transition-state theory on optB88-vdW//r2SCAN+rVV10 run on product state of O-H* + Ru(cymene)(chd) → O-Ru(cymene)(chd·H)* on amorphous SiO₂ with 4.1 OH per nm², reaction Ru(cymene)(chd·H)* + H2 → RuH(cymene)(chd·H)* + H* (with that H on an atom that held the fragment), 1.45 nm² periodic slab, gas held at 10 Pa (remark: not checked against measurements; a lower path may exist; a product has no bond to the surface, and might desorb; one patch of a glass that a learned potential made; other bonds change too; the precursor's own reaction is doubtful; the slab has a lower form) finished: log10(k_rev/s⁻¹) at 250 °C = -0.9
r2SCAN+rVV10 run on bare W(110), tris(acetylacetonato)ruthenium adsorbed, 1.48 nm² cell (remark: crowded by its periodic images; the adsorbed molecule has a nearly broken bond) finished: ΔE_ads for the molecularly adsorbed state (negative = stable) = -7.93 eV
r2SCAN+rVV10 run on bare TiN(100) surface, reaction ZnEt2 → ZnEt* + Et* (ZnEt2 = diethylzinc) at a full inhibitor layer of butanethiol (bound by BuSH → C4H9S* + ½ H2; 5.6 per nm²), less one molecule per cell,, slab cell with a surface area of 1.78 nm² (remark: other bonds change too; the inhibitors move aside, over an unknown barrier; the reference layer relaxed to a lower form) finished: TS bond length of the reacting Zn–C pair = 2.25 Å, TS bond length of the reacting Zn–Ti pair = 3.24 Å, TS bond length of the reacting C–Ti pair = 2.42 Å
rev-vdW-DF2//r2SCAN+rVV10 run on bare (0001) face of ruthenium, reaction imidazole → N2C3H3* + H* (by N-H scission), slab cell with a surface area of 1.01 nm² (remark: not checked against measurements) finished: adsorbed-product state energy with respect to the isolated reactants = -1.98 eV
transition-state theory on ωB97M-V//r2SCAN+rVV10 run on aminated monoclinic HfO₂(001) surface with 3.8 NH₂ and 3.8 OH groups per nm² (all in bridging sites), reaction [C4H9S]* + HfCl4 → Cl* + [C4H9S]HfCl3 at a full inhibitor layer of butanethiol (bound by BuSH + NH2* → C4H9S* + NH3; 3.8 per nm²), 1.06 nm² periodic slab, gas held at 10 Pa (remark: not checked against measurements; from a constrained structure, not a true saddle; the constraint may raise the top; the slab has a lower form; with estimated vibrations) finished: decadic logarithm of the rate coefficient in s⁻¹ for reaction out of the adsorbed state at 250 °C = 2.5
transition-state theory on optB88-vdW//r2SCAN+rVV10 run on bare (100) face of copper, reaction Ru(EtCp)2 → C14H17Ru* + H* (by C-H scission; Ru(EtCp)2 = bis(ethylcyclopentadienyl)ruthenium) at a full inhibitor layer of (dimethylamino)trimethylsilane (bound by SiMe3(NMe2) → SiC5H14N* + ½ H2; 2.0 per nm²), 1.01 nm² periodic slab, gas held at 10 Pa (remark: not checked against measurements; with estimated vibrations) finished: log10(k_rev/s⁻¹) at 250 °C = 8.7, log10 of the reaction probability per surface collision at 250 °C = -15.9
transition-state theory on r2SCAN+rVV10 run on OH-terminated wz-CoO(0001), 5.7 bridge-bonded OH per nm², a model for cobalt's native oxide, reaction O-H* + Ru(EtCp)2 → O-Ru(EtCp)* + EtCpH (Ru(EtCp)2 = bis(ethylcyclopentadienyl)ruthenium) at a full inhibitor layer of 3-hexyne (bound by hexyne + H* → C6H11*; 2.8 per nm²), less one molecule per cell,, 1.40 nm² periodic slab, gas held at 10 Pa (remark: not checked against measurements; with estimated vibrations) finished: log10 of the pre-exponential factor for the reaction from the adsorbed state in s⁻¹ at 250 °C = 13.3, decadic logarithm of the rate coefficient in s⁻¹ for reaction out of the adsorbed state at 250 °C = -12.7
ωB97M-V//r2SCAN+rVV10 run on β-Si3N4(0001) with 6.0 Si-H and 6.0 NH per nm², reaction Si-H* + Hf(NMe2)4 → Si-NMe2* + HfH(NMe2)3 (Hf(NMe2)4 = tetrakis(dimethylamido)hafnium), 1.50 nm² cell (remark: r2SCAN+rVV10 missed its lab check on barriers) finished: transition-state energy relative to the adsorbed state = 1.31 eV, transition-state energy referenced to the reactants at infinite separation = 0.29 eV